SrLi2Ni (Cmcm)
functional: PET-OMat-S (machine-learned potential)
remark: without LO-TO splitting
ω_max(Γ): 375 cm⁻¹

AlLu4Mg3 (P4/mmm), in the Mg3Sc4Al lattice
functional: MS-B86bl
DOS near E_F (about ±0.2 eV): 0.750 states/eV per atom

Pt2Se5TeZr (Cm)
functional: DFT-PBEsol
remark: doubtful
electron effective mass: 0.52 m₀

CdIr5La2Pt (Cm)
functional: vdW-DF-cx
DOS near E_F (about ±0.2 eV): 0.897 states/eV per atom